Simulation summary

r2SCAN on HSE06 geometries gives Cl_C-P_Si in 4H-SiC (4H polytype, charge -1, spin 1/2, on the hexagonal site of C and the quasi-cubic site of Si, about C1 symmetry, nucleus: Si with 3 C at 1.83 to 1.84 Å and 1 Cl at 2.41 Å, with the most spin) (remark: the isotropic part lacks core polarization) an isotropic ²⁹Si hyperfine coupling a of -103 MHz and an axial ²⁹Si hyperfine coupling b (A∥ = a + 2b) of -39.5 MHz.